Computed values

According to HSE03, Pd2In3 (P-3m1, no. 164) (-0.8% biaxial strain in the (0001) plane) has an atomic volume of 20 Å³/atom.
According to r2SCAN, A15 Mo3Ir (-1% uniaxial strain along [111]) has an atomic volume of 15 Å³/atom.